Calculated properties

compound & space group & case & theory & remark & result \\
\hline
alpha-cristobalite SiO₂ (101) surface carrying 4.9 × 10¹⁴ single silanols/cm² & - & band of the C-C stretch of CH bonded to two C and Ru (mixed with the bend of CH bonded to two C and Ru; C-C stretch of CH2 bonded to two C; the higher in wavenumber of 2 such; one mode per cell) at the reacting site before the step O-Ru(EtCp)* + N2H4 → O-Ru(NHNH2)* + EtCpH (earlier: Ru(EtCp)(dmpd) binds at O-H and loses dmpd as Hdmpd; dmpd = 2,4-dimethylpentadienyl), simulation cell of 1.6 nm² & r2SCAN+rVV10 & - & average length of the stretching bonds 1.439 Å; bond-projected interatomic force constant in Cartesian coordinates 26.6 eV/Å²; contribution of the assigned motion to the band 32 % \\
monoclinic HfO2 & P21/c & Ti on Hf's site next to interstitial N, net spin 0 μB at charge +1 and 1 μB at charge 0, in a metastable form at charge 0 & HISS & one charge is never the lowest (negative U); such values missed their lab check & Eem for electron capture at q = +1 (vertical, if radiative) 1.75 eV; optical ionization energy (vertical) for electron detrapping from charge 0 3.84 eV \\